Calculated properties

| Formula | Space group | Method | Remark | ΔE$_f$ [eV atom⁻¹] | experiment |
|---|---|---|---|---|---|
| Sc$_3$BiSe$_4$Te$_2$ | Cm, monoclinic | r²SCAN+rVV10 | - | -1.4 | - |
| TiVCo$_2$Sb$_2$ | P-4m2, tetragonal | PET-OMat-S (machine-learned potential) | - | -0.4 | - |
| ordered AlP$_{0.6}$As$_{0.2}$Sb$_{0.2}$ | R3m, rhombohedral | MS1 | doubtful: it includes the strain energy of another functional's geometry | -0.6 | - |
| BaLaCuSe$_4$ | I4mm, tetragonal | r2SCAN | - | -1.6 | - |
| BaLa$_2$Co | R3m, rhombohedral | BLYP | doubtful: it includes the strain energy of another functional's geometry | -0.1 | - |
| AuInGe$_2$O$_6$ | R3, rhombohedral | r²SCAN+rVV10 | - | -1.3 | - |
| Y$_2$Zn$_6$Sn | P-3m1, trigonal | HSE06 | doubtful: it includes the strain energy of another functional's geometry | -0.3 | - |
| Ag$_2$HgSiTe$_4$ | Pmn2$_1$, orthorhombic | LDA | doubtful: it includes the strain energy of another functional's geometry | 0.0 | - |
| BeZn$_3$SeTe$_2$S | Pmm2, orthorhombic | HSE06 | - | -0.7 | - |
| Ca$_8$N$_4$Se | F-43m, cubic | PBEsol | - | -1.0 | - |
| LaAg$_5$F$_8$ | I-4m2, tetragonal | r2SCAN | - | -2.1 | - |
| Zn$_2$NH | R-3m, rhombohedral | PBEsol | - | 0.3 | - |
| Hf$_2$InN | R3m, rhombohedral | HSE06 | - | -1.1 | - |
| Cs3Au2Cl | Immm | HSE06 | - | -0.9 | - |
| Ag$_2$Pd$_2$AuSn | P1, triclinic | rev-vdW-DF2 | - | -0.2 | - |
| GeScSbSe | P3m1 | RPA@r²SCAN | - | -0.6 | - |
| WAlSeS$_3$ | Amm2, orthorhombic | PBEsol | - | -0.5 | - |
| Ba$_4$Mg$_2$BiAsSb$_2$ | Pm, monoclinic | r²SCAN+rVV10+SOC | doubtful: it includes the strain energy of another functional's geometry | -1.1 | - |
| Na$_2$BiInS$_4$ | P2/m, monoclinic | PBEsol | - | -0.8 | - |
| CdZn$_6$O$_7$ | R3m, rhombohedral | WC | doubtful: it includes the strain energy of another functional's geometry | -1.5 | - |
| ferroelectric NaNO$_2$ | - | LDA | - | -1.1 | formation enthalpy = -0.9312 eV/atom (298 K) |
| Ir$_5$Tl | Cmmm, orthorhombic | BLYP | - | 0.4 | - |
| BaPtSb | P-6m2 | LDA | - | -1.0 | - |
| KCsLiVTe4 | #82 | SCAN+rVV10 | - | -0.7 | - |
| In$_3$Ge$_2$Bi$_2$ | C2/m, monoclinic | PBEsol | - | 0.1 | - |
| AgRhPt$_2$Al$_4$ | P4mm, tetragonal | HSE06 | - | -0.9 | - |
| Y3InN | Pm-3m | HSE06 | doubtful: it includes the strain energy of another functional's geometry | -1.2 | - |
| Cu$_2$AlBSe$_4$ | I-4, tetragonal | WC | - | -0.4 | - |
| Pt$_2$AgIn | P4/mmm, tetragonal | r2SCAN | - | -0.4 | - |
| CaLaIr$_2$ | Fm-3m, cubic | mBEEF | - | -0.2 | - |
| Ti$_2$NbZn$_3$ | P4/mmm, tetragonal | AM05 | doubtful: it includes the strain energy of another functional's geometry | -0.2 | - |
| BaCaPCl | R3m, rhombohedral | r2SCAN | - | -1.9 | - |